We ran r2SCAN on Li₂HgAl [P4/mmm] and found that its energy of formation is -0.21 eV/atom. When Rb₂LiCuI₄ [I-42m] is calculated with r2SCAN, the energy of formation is -1.22 eV/atom. We ran r2SCAN on huntite-type SmAl₃(BO₃)₄ and found that its energy of formation is -3.08 eV/atom. We ran HSE06 on ThOSe [P4/nmm] and found that its energy of formation is -3.12 eV/atom. We ran PBEsol on Pt₆In₂B [Fm-3m] and found that its energy of formation is -0.41 eV/atom. We ran PBEsol on KRh₂Ge₂ [I4/mmm] and found that its energy of formation is -0.44 eV/atom. We ran r²SCAN+rVV10 on LiSiF₅ [C2/c] and found that its energy of formation is -3.38 eV/atom. When SrCu₂Ga [R-3m] is calculated with r²SCAN+rVV10, the energy of formation is -0.27 eV/atom. We ran r²SCAN+rVV10 on CuGaGe₂P₄ [I-4] and found that its energy of formation is -0.24 eV/atom. When LaAcO3 [P3m1] is calculated with r2SCAN, the energy of formation is -3.63 eV/atom. We ran r²SCAN+rVV10 on KBi₂CuS₄ [Cm] and found that its energy of formation is -0.63 eV/atom. We ran r2SCAN on ZrAuAl [Pnma] and found that its energy of formation is -0.69 eV/atom.